First-principles data

When the reaction Si-O + H2 → Si-H + H-O of one molecule with one Si-O bond in porous organosilicate glass (SiCOH) with a CH3:Si ratio of 2:3 (Si27C18O45H54 model) (at one 1.61 Å bond picked as typical, with the attacked Si bonded to 4 O, and the leaving O to 2 Si at an angle of 143° to the bond) is calculated with PBE0-D3(BJ) on r²SCAN+rVV10 geometries (remark: barely checked against measurements; the glass is a bond-switching model; probably about 0.2 eV too low, to judge by coupled cluster on molecules), the ETS (vs. free gas + empty glass) is 2.64 eV and the barrier height from the molecule's lowest-energy configuration adjacent to the bond is 2.73 eV.

When the reaction Si-N + CH3OH → Si-OCH3 + H-N of one molecule with one Si-N bond in hydrogenated amorphous silicon carbonitride (SiCN:H) with 39% H (modelled as Si36N22C28H54) (at one 1.76 Å bond picked as typical, with the attacked Si bonded to 4 N, and the leaving N to 1 H and 2 Si at angles of 112° and 113° to the bond) is calculated with r²SCAN on r²SCAN+rVV10 geometries (remark: barely checked against measurements; the glass is a bond-switching model; probably about 0.2 eV too low, to judge by coupled cluster on molecules; the highest of 2 saddles), the ETS (vs. free gas + empty glass) is 2.69 eV and the barrier height from the molecule's lowest-energy configuration adjacent to the bond is 3.01 eV.

We ran r²SCAN+rVV10 on the reaction Ru(EtCp)2 → Ru(EtCp)* + EtCp* (Ru(EtCp)2 = bis(ethylcyclopentadienyl)ruthenium) on Ru(0001), with a quarter layer of O in hcp hollows (2×2) (1.01 nm² cell) (remark: this method missed its lab check on barriers; a structure isn't fully relaxed; the saddle may be that of another motion) and found that its saddle-point energy relative to the isolated reactants is 0.31 eV.

When the reaction O-[C5H13O2Si]* + Hf(MeCp)2Me(OMe) → O-Hf(MeCp)2(OMe)* + [C5H13O2Si]Me (Hf(MeCp)2Me(OMe) = methoxo(methyl)bis(methylcyclopentadienyl)hafnium) at a full inhibitor layer of trimethoxy(propyl)silane (bound by Si(nPr)(OMe)3 + H* → SiC5H13O2* + CH4O; 2.8 per nm²) on amorphous SiO2 with 4.1×10¹⁴ OH/cm² (1.45 nm² cell) is calculated with HSE06-D3(BJ)//r²SCAN+rVV10 (remark: not checked against measurements; from a constrained structure, not a true saddle; one patch of a glass that a learned potential made; the slab has a lower form), the saddle-point energy relative to the isolated reactants is 3.36 eV and the activation energy from the adsorbed state is 4.11 eV.

When the reaction N-H* + HfCl4 → N-HfCl3* + HCl at a full inhibitor layer of benzoic acid (bound by PhCOOH + NH2* → C7H5O2* + NH3; 4.3 per nm²) on a-Si3N4 with 4.3 NH2/nm² and 4.3 NH/nm² (1.16 nm² cell) is calculated with optB88-vdW//r²SCAN+rVV10 (remark: not checked against measurements; from a constrained structure, not a true saddle; its edge-sharing tetrahedra may be unusually reactive; one patch of a glass that a learned potential made; the slab has a lower form), the saddle-point energy relative to the isolated reactants is 2.80 eV, the activation energy from the adsorbed state is 3.34 eV and the transition-state destabilization by the inhibitor (positive if raised), inhibited minus uninhibited surface at their respective best sites is 4.02 eV.

When the reaction Hf-O + H2O → Hf-OH + H-O of one molecule with one Hf-O bond in amorphous HfSiO4 (at one 2.1 Å bond picked for a low transition state, with the attacked Hf bonded to 5 O, and the leaving O to 3 Hf at angles of 97° and 108° to the bond) is calculated with rev-vdW-DF2 on r²SCAN+rVV10 geometries (remark: barely checked against measurements; a learned potential made the glass; probably about 0.2 eV too low, to judge by coupled cluster on molecules; the search is unsure in glasses with a metal; the attacked bond doesn't fully break), the ETS (vs. free gas + empty glass) is -0.64 eV and the barrier height from the molecule's lowest-energy configuration adjacent to the bond is 0.44 eV.

When the reaction O-H* + Ti(NMe2)4 → O-Ti(NMe2)3* + HNMe2 (Ti(NMe2)4 = tetrakis(dimethylamido)titanium) at a full inhibitor layer of butanethiol (bound by BuSH + OH* → C4H9S* + H2O; 2.7 per nm²), less one molecule per cell, on amorphous TiO2 with 4.1×10¹⁴ OH/cm² (1.46 nm² cell) is calculated with rev-vdW-DF2//r²SCAN+rVV10 (remark: not checked against measurements; one patch of a glass that a learned potential made), the saddle-point energy relative to the isolated reactants is -0.94 eV, the activation energy from the adsorbed state is 0.39 eV, the reaction energy with the products still adsorbed, referenced to the separated reactants is -1.87 eV and the energy of the separated products relative to the separated reactants is -1.40 eV.

When the reaction Si-N + HF → Si-F + H-N of one molecule with one Si-N bond in Si46N32C26H28 model of a-SiCN:H at 21 at% H (at one 1.73 Å bond picked as typical, with the attacked Si bonded to 2 N and 2 C, and the leaving N to 3 Si at angles of 121° and 122° to the bond) is calculated with r²SCAN+rVV10 (remark: barely checked against measurements; the glass is a bond-switching model; this glass's gap and easiest reactions may be those of defects; probably about 0.2 eV too low, to judge by coupled cluster on molecules; the highest of 2 saddles; the attacked bond doesn't fully break), the ETS (vs. free gas + empty glass) is 1.06 eV and the barrier height from the molecule's lowest-energy configuration adjacent to the bond is 1.47 eV.

When the reaction [C2H5S]* + MoO2Cl2 → Cl* + [C2H5S]MoO2Cl at a full inhibitor layer of ethanethiol (bound by EtSH + OH* → C2H5S* + H2O; 4.5 per nm²) on amorphous Al2O3 with 7.2×10¹⁴ OH/cm² (1.11 nm² cell) is calculated with rev-vdW-DF2//r²SCAN+rVV10 (remark: not checked against measurements; one patch of a glass that a learned potential made; the slab has a lower form), the saddle-point energy relative to the isolated reactants is -0.34 eV, the activation energy from the adsorbed state is 0.49 eV, the reaction energy with the products still adsorbed, referenced to the separated reactants is -0.91 eV and the energy of the separated products relative to the separated reactants is -0.19 eV.

We ran rev-vdW-DF2 on r²SCAN+rVV10 geometries on the reaction Si-O + NH3 → Si-NH2 + H-O of one molecule with one Si-O bond in amorphous SiO2 containing one OH for every six silicon atoms (simulated as Si36O75H6) (at one 1.62 Å bond picked as typical, with the attacked Si bonded to 4 O, and the leaving O to 2 Si at an angle of 137° to the bond) (remark: barely checked against measurements; the glass is a bond-switching model; probably about 0.2 eV too low, to judge by coupled cluster on molecules) and found that its ETS (vs. free gas + empty glass) is 1.43 eV and its barrier height from the molecule's lowest-energy configuration adjacent to the bond is 1.52 eV.

We ran ωB97M-V//r²SCAN+rVV10 on the reaction O-H* + HfI4 → O-HfI3* + HI at a full inhibitor layer of butylphosphonic acid (bound by BuPO3H2 + OH* → PC4H10O3* + H2O; 3.3 per nm²), less one molecule per cell, on amorphous HfO2 with 6.7 OH per nm² (1.19 nm² cell) (remark: not checked against measurements; from a constrained structure, not a true saddle; one patch of a glass that a learned potential made; the products lie above the transition state) and found that its saddle-point energy relative to the isolated reactants is -0.79 eV and its transition-state destabilization by the inhibitor (positive if raised), inhibited minus uninhibited surface at their respective best sites is 1.47 eV.

We ran HSE06-D3(BJ)//r²SCAN+rVV10 on the reaction O-H* + Ru(cymene)(chd) → O-Ru(cymene)(chd·H)* (Ru(cymene)(chd) = (1,3-cyclohexadiene)(p-cymene)ruthenium) on Cu2O(100) with 5.6 bridging OH per 100 Å² (model for the native oxide on copper) (1.43 nm² cell) (remark: r2SCAN+rVV10 missed its lab check on barriers; a lower path may exist) and found that its saddle-point energy relative to the isolated reactants is 0.25 eV.

When the reaction Mo(cht)(CO)3 → Mo(cht)(CO)2* + CO* (Mo(cht)(CO)3 = tricarbonyl(cycloheptatriene)molybdenum) on clean C54-TiSi2(001) (1.57 nm² cell) is calculated with r²SCAN+rVV10 (remark: this method missed its lab check on barriers; a structure isn't fully relaxed; other bonds change too; the slab has a lower form), the saddle-point energy relative to the isolated reactants is -2.86 eV.

When the reaction Si-CH3 + HF → Si-F + CH4 of one molecule with one Si-CH3 bond in amorphous SiC:H with a hydrogen content of 42 at.% (simulation cell Si40C44H60) (at one 1.86 Å bond picked as typical, with the attacked Si bonded to 4 C, and the leaving C to 3 H and 1 Si at angles of 107°, 113° and 114° to the bond) is calculated with rev-vdW-DF2 on r²SCAN+rVV10 geometries (remark: barely checked against measurements; the glass is a bond-switching model; other bonds change too; probably about 0.2 eV too low, to judge by coupled cluster on molecules), the ETS (vs. free gas + empty glass) is 1.60 eV and the barrier height from the molecule's lowest-energy configuration adjacent to the bond is 1.56 eV.

When the reaction Hf(NMe2)4 → Hf(NMe2)3* + NMe2* (Hf(NMe2)4 = tetrakis(dimethylamido)hafnium) on amorphous InGaZnO4 with 6.9×10¹⁴ OH/cm² (1.16 nm² cell) is calculated with rev-vdW-DF2//r²SCAN+rVV10 (remark: r2SCAN+rVV10 missed its lab check on barriers; crowded by its periodic images; one patch of a glass that a learned potential made; the saddle may be that of another motion; the slab has a lower form), the saddle-point energy relative to the isolated reactants is -1.49 eV.

We ran rev-vdW-DF2//r²SCAN+rVV10 on the reaction Mo(PhEt)2 → Mo(PhEt)* + PhEt (with further changes of bonds; Mo(PhEt)2 = bis(ethylbenzene)molybdenum) on Si(100)-2×1:H, with a single H on every dimer atom (1.18 nm² cell) (remark: r2SCAN+rVV10 missed its lab check on barriers; a lower path may exist; a structure isn't fully relaxed; from a constrained structure, not a true saddle) and found that its saddle-point energy relative to the isolated reactants is 1.40 eV.

We ran r²SCAN+rVV10 on the reaction [C5H7O2]* + Hf(NMe2)4 → NMe2* + [C5H7O2]Hf(NMe2)3* (Hf(NMe2)4 = tetrakis(dimethylamido)hafnium) at a full inhibitor layer of acetylacetone (enol) (bound by Hacac → C5H7O2* + ½ H2; 2.7 per nm²) on W (110), bare (1.48 nm² cell) (remark: not checked against measurements; from a constrained structure, not a true saddle) and found that its saddle-point energy relative to the isolated reactants is 2.34 eV and its activation energy from the adsorbed state is 3.12 eV.

We ran r²SCAN+rVV10 on the reaction [CH3O]* + Mo(NtBu)2(NMe2)2 → NMe2* + [CH3O]Mo(NtBu)2(NMe2) (Mo(NtBu)2(NMe2)2 = bis(tert-butylimido)bis(dimethylamido)molybdenum) at a full inhibitor layer of trimethoxy(propyl)silane (bound by Si(nPr)(OMe)3 → SiC5H13O2* + CH3O*; 1.7 per nm²), less one molecule per cell, on bare TiN(100) surface (1.78 nm² cell) (remark: not checked against measurements; from a constrained structure, not a true saddle; the constraint may raise the top; the products lie above the transition state) and found that its saddle-point energy relative to the isolated reactants is -0.03 eV.

When the reaction MoO2Cl2 → MoO2Cl* + Cl* at a full inhibitor layer of hexanethiol (bound by HexSH → C6H13* + S* + ½ H2; 2.6 per nm²) on Mo (110), bare (1.54 nm² cell) is calculated with rev-vdW-DF2//r²SCAN+rVV10 (remark: not checked against measurements; a higher saddle may lie on the way; from a constrained structure, not a true saddle; the inhibitors move aside, over an unknown barrier), the saddle-point energy relative to the isolated reactants is -1.91 eV and the activation energy from the adsorbed state is 0.22 eV.

When the reaction Si-O + HF → Si-F + H-O of one molecule with one Si-O bond in organosilicate glass (SiCOH) with CH3/Si = 1 (Si22C22O33H66 model) (at one 1.62 Å bond picked as typical, with the attacked Si bonded to 3 O and 1 C, and the leaving O to 2 Si at an angle of 150° to the bond) is calculated with PBE0-D3(BJ) on r²SCAN+rVV10 geometries (remark: barely checked against measurements; the glass is a bond-switching model; probably about 0.2 eV too low, to judge by coupled cluster on molecules), the ETS (vs. free gas + empty glass) is 1.00 eV and the barrier height from the molecule's lowest-energy configuration adjacent to the bond is 1.44 eV.

We ran r²SCAN+rVV10 on the reaction Hf(OtBu)4 → Hf(OtBu)3* + OtBu* (Hf(OtBu)4 = tetrakis(tert-butoxo)hafnium) at a full inhibitor layer of 3-hexyne (bound by hexyne → C6H9* + ½ H2; 2.7 per nm²) on Cu (111), bare (1.48 nm² cell) (remark: not checked against measurements; a higher saddle may lie on the way; an unconfirmed saddle) and found that its saddle-point energy relative to the isolated reactants is 2.79 eV, its activation energy from the adsorbed state is 3.84 eV and its transition-state destabilization by the inhibitor (positive if raised), inhibited minus uninhibited surface at their respective best sites is 3.82 eV.

We ran r²SCAN+rVV10 on the reaction O-H* + HfCp2Me2 → O-Hf(C5H5)2Me* + CH4 (HfCp2Me2 = bis(cyclopentadienyl)dimethylhafnium) on hydroxylated m-ZrO2(-111) surface (4.5 bridging OH/nm²) (1.33 nm² cell) (remark: this method missed its lab check on barriers) and found that its saddle-point energy relative to the isolated reactants is -0.66 eV.

When the reaction [C2H5O]* + Ru(tmm)(CO)3 → [C2H5O]Ru(tmm)(CO)2* + CO (Ru(tmm)(CO)3 = tricarbonyl(trimethylenemethane)ruthenium) at a full inhibitor layer of ethanol (bound by EtOH + OH* → C2H5O* + H2O; 4.7 per nm²), less one molecule per cell, on amorphous Ta2O5 with 4.7×10¹⁴ OH/cm² (1.27 nm² cell) is calculated with r²SCAN+rVV10 (remark: not checked against measurements; an unconfirmed saddle; one patch of a glass that a learned potential made; the slab has a lower form), the saddle-point energy relative to the isolated reactants is 1.22 eV and the activation energy from the adsorbed state is 1.88 eV.

We ran PBE0-D3(BJ) on r²SCAN+rVV10 geometries on the reaction Si-H + CH3OH → Si-OCH3 + H2 of one molecule with one Si-H bond in hydrogenated amorphous silicon nitride (SiN:H) with 20% H (modelled as Si44N62H26) (at one 1.48 Å bond picked as typical, with the attacked Si bonded to 1 H and 3 N, and the leaving H to 1 Si) (remark: barely checked against measurements; the glass is a bond-switching model; probably about 0.2 eV too low, to judge by coupled cluster on molecules) and found that its ETS (vs. free gas + empty glass) is 2.02 eV and its barrier height from the molecule's lowest-energy configuration adjacent to the bond is 2.10 eV.